* indium antimonide (InSb), Ni(In): DD-RSH-CAM (remark: this charge state isn't settled) d_NN(Ni–Sb) at q = -1 2.67 angstrom, displacement of Ni from the lattice site in charge state -1 0.05 angstrom